{"compound": "InGaZnO4 in the amorphous state", "system": "Zn atom (bonded to 3 O and 1 H; to 4 O without the defect; 1.88 Å from the defect) at an O vacancy holding one H (charge +1; as H on metal; the missing O was bonded to 2 In and 2 Zn; nearest metals In at 2.0 Å, Zn at 2.2 Å, Zn at 2.2 Å, In at 2.6 Å and Zn at 3.2 Å)", "method": "DFT (r2SCAN)", "remark": "not checked against measurements; a learned potential made the glass; without the cell's charged background, about 0.2 eV higher per unit of positive charge; with the core hole its sign may differ", "initial-state Zn 1s core-level shift (CLS) from the mean Zn binding energy in the defect-free film [eV]": 1.08, "Zn 1s BE shift (initial state only, same atom, defective minus pristine) [eV]": 0.52}